Computed values

Calculations on tetragonal Zr₂NiRuBi₂ (space group I4̄2d, No. 122) with DFT-r2SCAN yield a mean phonon frequency (Zr) of 166 cm-1, a mean phonon frequency (Ni) of 181 cm-1, a mean phonon frequency (Ru) of 175 cm-1 and a mean phonon frequency (Bi) of 109 cm-1.